DFT results

Compound & Space group & Functional & Gd site magnetic moment without the 4f moments on Pm [μ_B] \\
\hline
PmGdV2O8 & I-4m2 & r²SCAN & 6.89 \\